Calculated properties

MP2 (Psi4, basis: jun-cc-pV(Q+d)Z) gives the insertion of AlH into H3Ge-OH a precursor complex binding energy of 57.31 kJ mol⁻¹, an E(TS) − E(separated reactants) for insertion of -29.17 kJ mol⁻¹ and an overall reaction energy of -275.63 kJ mol⁻¹.
OrbMol (a learned potential, on PBE0 structures) gives the insertion of SnH(SiH3) into the H3Sn–NH2 bond a precursor complex binding energy of 117.87 kJ mol⁻¹, an E(TS) − E(separated reactants) for insertion of -25.08 kJ mol⁻¹ and an overall reaction energy of -55.32 kJ mol⁻¹.
CCSD(T) at the basis limit gives the reaction in which SiHCl inserts into the bond between Cl2HSi and chlorine a precursor complex binding energy of 16.44 kJ mol⁻¹, an E(TS) − E(separated reactants) for insertion of 13.31 kJ mol⁻¹ and an overall reaction energy of -179.72 kJ mol⁻¹.
CCSD(T) at the basis limit predicts that the insertion of Ga(CH3) into H3CH2Si-PH2 has a precursor complex binding energy of 14.06 kJ mol⁻¹, an E(TS) − E(separated reactants) for insertion of 76.15 kJ mol⁻¹ and an overall reaction energy of -93.14 kJ mol⁻¹.